Simulation summary

Ti<sub>4</sub>N<sub>3</sub> (#139)
functional: GFN1-xTB (tight binding)
bulk modulus: 213 GPa

Pt<sub>9</sub>Mg<sub>2</sub>Ca (#166), neutral V<sub>Pt</sub> center (6-fold site), 36-site supercell
functional: r2SCAN
average displacement of first-nearest-neighbor atoms away from the defect site: -0.203 Å
maximum host-atom displacement Δr<sub>max</sub>: 0.454 Å